DFT results

## monoclinic HfO2 (space group P21/c), interstitial Ir, net spin 0 μB at charge +1 and 1 μB at charge 0
HSE06 results
remark: one charge is never the lowest (negative U); such values missed their lab check
Franck–Condon relaxation energy in charge state +1 after a vertical transition from charge state 0: 2.02 eV
Huang–Rhys factor on the q = +1 potential energy surface, starting from the q = 0 structure: 83
ħΩ (charge +1, +1/0 configuration coordinate): 22 meV
ħΩ (charge 0, +1/0 configuration coordinate): 18 meV